Cu₅Rb₃Se₅ (space group P4/nmm) was studied in r2SCAN+rVV10, from the optical spectrum, where its free-carrier plasma energy equals 2.21 eV.
Within r2SCAN, from the optical spectrum, Bi₂KO₆Sr (space group I4̄2m) is found to have a free-carrier plasma energy of 3.56 eV.
Within r2SCAN, from the optical spectrum, copper disulfide (space group Pnnm) is found to have a free-carrier plasma energy of 4.96 eV.
CoNi₂Pt₂ (space group C2/m) was studied in r2SCAN+rVV10, from the optical spectrum, where its free-carrier plasma energy equals 5.62 eV.
AlBiLaO₄Sr₂ (space group P4/nmm) (wavelength: 633, thickness: 10) was studied in PBEsol, from the optical spectrum, where its free-carrier plasma energy equals 3.65 eV.
Heusler Ru2TiAl (space group Fm-3m) was studied in r2SCAN, from the optical spectrum, where its free-carrier plasma energy equals 4.84 eV.
Within r2SCAN, from the optical spectrum, AlNiSi (space group Ima2) is found to have a free-carrier plasma energy of 6.11 eV.
Within r2SCAN, from the optical spectrum, Sc3Se3S (space group I4132) (wavelength: 1000, thickness: 10) is found to have a free-carrier plasma energy of 2.76 eV.
Hg₂Te₂Zr (space group R3m) was studied in r2SCAN+rVV10, from the optical spectrum, where its free-carrier plasma energy equals 2.06 eV.
Ca4HoAl15 (space group R-3m) (wavelength: 532, thickness: 10) was studied in PBEsol, from the optical spectrum, where its free-carrier plasma energy equals 5.01 eV.
Within r2SCAN, from the optical spectrum, Mo₈NO₁₅ (space group P1) is found to have a free-carrier plasma energy of 2.45 eV.
Within r2SCAN, from the optical spectrum, F₃O₃Ta₂ (space group R3̄m) (wavelength: 633, thickness: 10) is found to have a free-carrier plasma energy of 3.54 eV.
Within r2SCAN+rVV10, from the optical spectrum, B₄N₄Tl (space group P2/m) is found to have a free-carrier plasma energy of 4.35 eV.
Ga₄In₂Li (space group Fmmm) was studied in r2SCAN, from the optical spectrum, where its free-carrier plasma energy equals 5.01 eV.
Hf5N4 (space group P-3m1) was studied in r2SCAN, from the optical spectrum, where its free-carrier plasma energy equals 4.82 eV.
C₁₅Cl₈Mo₄N₃O₄ (space group Amm2) (wavelength: 633, thickness: 10) was studied in r2SCAN, from the optical spectrum, where its free-carrier plasma energy equals 3.60 eV.
Within r2SCAN, from the optical spectrum, Nb₂S₉Ti (space group P2₁/m) is found to have a free-carrier plasma energy of 4.53 eV.
Au₃Cs (space group R3̄m) was studied in r2SCAN, from the optical spectrum, where its free-carrier plasma energy equals 6.17 eV.
Ca₃ErO₄ (space group Pm3̄m) was studied in r2SCAN, from the optical spectrum, where its free-carrier plasma energy equals 4.23 eV.
Within r2SCAN, from the optical spectrum, Cu₃Ge₁₈O₃₂ (space group Pm) (wavelength: 555, thickness: 200) is found to have a free-carrier plasma energy of 2.00 eV.
Within r2SCAN, from the optical spectrum, La₂O₇Sc₃ (space group C2/m) is found to have a free-carrier plasma energy of 2.47 eV.
Within r2SCAN, from the optical spectrum, CaH₆Ni₂Sr (space group P4/mmm) is found to have a free-carrier plasma energy of 4.96 eV.
Within r2SCAN, from the optical spectrum, MgIn (space group I41/a) is found to have a free-carrier plasma energy of 4.94 eV.
Mg2Cu3Zn (space group P63/mmc) was studied in r2SCAN, from the optical spectrum, where its free-carrier plasma energy equals 5.97 eV.